alpha-aluminum oxide, N–C complex (N_O–C_O), charge +1, spin 1, about C1 symmetry, nucleus: O with 4 Al at 1.84 to 2.00 Å, 2.74 Å from the atom with the most spin / r²SCAN on HSE06 geometries (remark: the ground state is unsure; in a test radical the isotropic part was over 25% off the all-electron value) / ¹⁷O Fermi contact term -9.99 MHz / axial component of the ¹⁷O hyperfine tensor, (A∥ − A_iso)/2 -3.21 MHz
aqueous-phase hydrolysis of the W-O linkage by water in the WO2(OH)-OWO2OH cluster representing WO3, pure-water hydrolysis, 3 explicit water molecules added / ωB97M-V/C-PCM//B3LYP-D4 (remark: this method missed its lab check; includes the metal's uptake of water; the metal may hold too few waters; forms with a further bridge, which can be much lower, were left out) / Gibbs free energy of association of the separated reactants into the reactant complex at 25 °C -58.9 kJ/mol / ΔG(separated reactants → TS) at 25 °C for W–O rupture -3.5 kJ/mol / free energy of the product complex with respect to the isolated reactants at 25 °C -8.0 kJ/mol